Calculated properties

Within r²SCAN+rVV10, adsorbed Cr(CO)₆ on a bare monoclinic HfO₂ (-111) surface (coverage 0.76 per nm², intact) is found to have a length of the shortest adsorbate-to-surface O-Hf bond of 2.18 Å, a length of the shortest adsorbate-to-surface C-O bond of 1.33 Å, a largest Cr-C bond length change upon adsorption of 0.160 Å and a largest C-O bond length change upon adsorption of 0.129 Å.